First-principles data

[r2SCAN] GdFeNi4 (P-6m2), (21-31)-oriented surface: surface energy = 2.01 J/m²
[r2SCAN] La5B2N6 (C2/m), (311) surface: surface energy = 0.98 J/m²
[r2SCAN+rVV10] L11 PdAg, (10-14)-oriented surface: surface energy = 1.73 J/m²
[r2SCAN] Pd5Pt3 (R-3m), (20-25) surface: surface energy = 1.85 J/m²
[r2SCAN+rVV10] Sc3Te (Cmcm), (041) surface: surface energy = 1.18 J/m²
[r2SCAN] BaPbBr2F2 (P4mm), (111)-oriented surface: surface energy = 0.32 J/m²
[r2SCAN] BaPt2Al5 (Immm), (011) surface: surface energy = 1.24 J/m²
[r2SCAN+rVV10] Ni2Te4I (C2/m), (20-1)-oriented surface: surface energy = 0.26 J/m²
[r2SCAN+rVV10] Ga2TeS2 (I41md), (211) surface (remark: may be polar): surface energy = 0.71 J/m²
[r2SCAN] Mn3Pd7 (Cmmm), (100) surface: surface energy = 1.76 J/m²
[r2SCAN] NaGdGa4 (P-6m2), (0001)-oriented surface: surface energy = 0.67 J/m²
[r2SCAN+rVV10] AlSbI6 (P2_1/m), (210)-oriented surface: surface energy = 0.11 J/m²